* LuNi2B2C (1 0 0) (I4/mmm, #139), 5.1 Å thick layer: DFT-PBE mean density of states in a window of roughly ±0.2 eV centred on E_F 0.523 states/eV per atom
* Mg3ZnTeSe3 (Imma, #74): DFT-r2SCAN CBM effective mass 0.65 m0
* Ba2ZrMnO6 (P4/mmm, #123): DFT-r2SCAN (remark: not the ground state; doubtful: it includes the strain energy of another functional's geometry) ΔE_f -3.05 eV atom⁻¹
* Zn5S2Se2Te (I-4m2): DFT-HSE06 computed E_g 2.04 eV
* Ga4AsPSb2 (Pm), S substituting for P, 1 in 4: DFT-r2SCAN ΔE_sub 0.38 eV
* 3R-MoSe2, free-standing 2D crystal, 1-layer slab: optB88-vdW ΔE_f -0.57 eV atom⁻¹
* CoPtSi2 (0 0 1) (P21, #4), 4.7 Å thick layer: DFT-PBE work function φ 4.99 eV
* Ge2SSe, free-standing 2D crystal, at an in-plane biaxial strain of -1.2%: HSEsol CBM depth below vacuum 3.28 eV
* InAlS3 (R-3), Hg substituting for Al, 1 in 6: DFT-PBE (remark: doubtful: the moment doesn't fit the electron count, so bands are partly filled on this k-mesh) total spin magnetic moment of the cell 0.751 μ_B, max. atomic spin moment m_s 0.071 μ_B
* rammelsbergite (NiAs2) (Pnnm), (100) surface, 4.7 Å film: DFT-PBEsol average nearest-neighbor distance ⟨d_NN⟩ 2.243 Å, height difference between the highest and lowest nuclei in the film 4.111 Å, shortest nearest-neighbor distance 2.229 Å
* rutile GeO2 (0 0 1), 5.8 Å thick layer: PBE+D3(BJ) (remark: doubtful: it includes the strain energy of another functional's geometry) surface formation energy 1.50 J m⁻²
* 12R-PbI2, free-standing 2D crystal, 3 monolayers: PBE+D3 ionization potential (IP) 6.15 eV
* CdCl2 (R-3m, #166), free-standing 2D crystal, 1-layer slab: PBEsol+D3(BJ) CBM depth below vacuum 3.88 eV
* A15 Mo3Al (Pm-3n), neutral Al vacancy, 32-atom cell, Al-rich: DFT-PBE formation energy 3.68 eV
* 1T-TaSe2: DFT-r2SCAN mean density of states in a window of roughly ±0.2 eV centred on E_F 0.457 states/eV per atom, average Fermi velocity 5.884 10⁵ m/s
* Nb2WMo2 (C2/m): DFT-PBEsol atomic volume 16.1 Å^3/atom